* Hf3Ga2Sb in Pbcm: r²SCAN electric field gradient (EFG) Vzz at antimony nuclei -10.2 ×10²¹ V/m², EFG asymmetry parameter η at the Sb site 0.03, magnitude of CQ(Sb) 134 MHz, highest nuclear quadrupole resonance frequency of antimony 40.3 MHz
* Y3ZnGa3 in C2/m: r²SCAN (remark: metallic, and in good metals electrons carry most of the heat) Pugh ratio (K/G) 1.41, longitudinal acoustic velocity 5.03 km s⁻¹, shear sound velocity 3.04 km s⁻¹, vm 3.36 km s⁻¹, T_Debye 357 K, minimum lattice thermal conductivity 0.79 W/(m·K)
* Y2Rh4SnGe3 in P-4m2: r²SCAN volume-normalised absorption cross-section of a small spherical particle in water over 400–700 nm 21 μm²/μm³, volume-normalised absorption cross-section of a small spherical particle in water over 700–1350 nm 5.8 μm²/μm³
* Eu3SbBr3 in Pm-3m: HSE calculated Eg (direct) 0.90 eV